Simulation summary

When gaseous Ru(CO)2(tBu-dad) (name: dicarbonyl(1,4-di-tert-butyl-1,4-diazabutadiene)ruthenium) is calculated with r2SCAN-D4//ωB97X-D3(BJ) (remark: not checked against measurements; a ground state's spin is unsure), the vertical ionization potential is 6.04 eV, the ionization energy (adiabatic) is 5.92 eV, the vertical electron affinity is 1.63 eV and the adiabatic EA is 1.84 eV.
We ran ωB97M-V//ωB97X-D3(BJ) on gaseous SiCl3(hmds) (name: (bis(trimethylsilyl)amino)trichlorosilane) (remark: not checked against measurements) and found that its vertical ionization potential is 9.38 eV, its ionization energy (adiabatic) is 8.78 eV, its adiabatic EA is 0.37 eV and its negative-ion vertical detachment energy is 2.60 eV.
We ran r2SCAN-D4//ωB97X-D3(BJ) on gaseous CoH(iPr-amd) (name: (N,N'-diisopropylacetamidinato)hydridocobalt) (remark: not checked against measurements; not a one-electron transition, so may not be a spectrum's first strong band) and found that its vertical ionization potential is 7.05 eV.
We ran ωB97M-V//ωB97X-D3(BJ) on gaseous Ni(Me-amd)2 (name: bis(N,N'-dimethylacetamidinato)nickel) (remark: not checked against measurements; far from the other functionals) and found that its vertical ionization potential is 6.73 eV.